- monoclinic GaMoO3 (C2/c), (22-1) surface plane: band alignment (HSE06, as a correction to r²SCAN+U) (remark: about 1.3 eV less on a face of like energy) barrier for holes from GaAs by HSE06 0.33 eV, limiting barrier from GaAs by HSE06 at the most stable face 0.33 eV
- orthorhombic Y2WO6 (P2_12_12_1), (112) surface plane: band alignment (HSE06, as a correction to r²SCAN) (remark: from the mean of two faces 0.5 eV apart; about 0.4 eV less on a face of like energy) barrier for holes from GaAs by HSE06 2.77 eV
- monoclinic Sc2ZrO5 (C2/c), (10-1) surface plane, against: GaAs: band alignment (HSE06, as a correction to r²SCAN) (remark: about 0.6 eV more on a face of like energy) barrier for holes from GaAs by HSE06 2.68 eV
- LaMg2TaO6 (P42/n), (001) surface, against: GaAs: band alignment (HSE06, as a correction to r²SCAN) (remark: about 1.8 eV more on a face of like energy) barrier for holes from GaAs by HSE06 0.80 eV